DFT results

PET-MAD-S 1.6 (machine-learned potential) run on metacinnabar (HgS) finished: aggregate compressional wave velocity V_P = 3.061 km s⁻¹, v_t (polycrystal) = 1.255 km s⁻¹, θ_D^el = 142.5 K; vs observed: HgS (cinnabar, P3121): longitudinal speed of sound = 2.4 km/s, transverse speed of sound = 1.27 km/s; HgS (phase not stated): Debye temperature = 152 K (calorimetric, extrapolated to 0 K)
DFT (PBEsol) run on InAlN₂, (010)-oriented film, thickness t ≈ 12 Å (ordered-cell indices) finished: conduction band minimum below the vacuum level = 4.22 eV
DFT (PBEsol) run on 6H-Ba₄Ta₂O₉ (P6₃/m), neutral Ba vacancy (site 3 of 3), pure-element reservoirs, 30-atom supercell finished: E_f = 8.54 eV
PBEsol+D3(BJ) run on InGaP₂(100) surface (Pmn2₁), t_film = 8.1 Å finished: ionization potential = 5.49 eV